Calculated properties

MS2 run on Ti2NbVO8 in C222, No. 21 (remark: doubtful: it includes the strain energy of another functional's geometry) finished: energy of mixing from TiVO4 and TiNbO4 in the I-4m2 structure = -93.65 meV/atom